Calculated properties

[transition-state theory on HSE06-D3(BJ)//r²SCAN+rVV10] amorphous SiO₂ surface bearing 4.1 OH groups per nm², reaction O-[C3H9Si]* + NiCp2 → O-Ni(C5H5)* + [C3H9Si]C5H5 (NiCp2 = bis(cyclopentadienyl)nickel) at a full inhibitor layer of (dimethylamino)trimethylsilane (bound by SiMe3(NMe2) + H* → SiC3H9* + C2H7N; 2.8 per nm²), less one molecule per cell,, surface cell area 1.45 nm², p = 10 Pa (remark: not checked against measurements; a higher saddle may lie on the way; an unconfirmed saddle; includes a rearrangement of the surface; one patch of a glass that a learned potential made; the slab has a lower form; with estimated vibrations): log10 of the net turnover frequency in s⁻¹ at 150 °C, neglecting competing reactions = -35.5, log10 of the net turnover frequency in s⁻¹ at 250 °C, neglecting competing reactions = -28.8, log10 of the net turnover frequency in s⁻¹ at 350 °C, neglecting competing reactions = -24.3